Calculated properties

CaB3O4(OH)3·H2O [P21] by r2SCAN -> b-axis electron effective mass 0.54 mₑ, me* at 14° from [101̄] 0.58 mₑ, me* at 7° from [101] 0.63 mₑ
BaYCoMnO5 [P4mm] by r2SCAN+U -> cobalt site moment -2.36 μ_B, manganese site moment 3.52 μ_B
Cu₂HgSiS₄ [#121] by r2SCAN -> electron DOS effective mass 0.19 mₑ, effective conduction band density of states (300 K) 2.2e+18 per cm³, energy separation to the next conduction band 1.57 eV, hole mass 1.0 mₑ, DOS effective mass m*_DOS (holes) 2.8 mₑ, effective density of states in the valence band at 300 K 1.2e+20 per cm³
Zr₃Ru₂IrGa₃ [#189] by r2SCAN -> average QTAIM atomic volume of Zr 13.7 Å3, average QTAIM atomic volume of Ru 22.0 Å3, average QTAIM atomic volume of Ir 22.2 Å3, average QTAIM atomic volume of Ga 15.1 Å3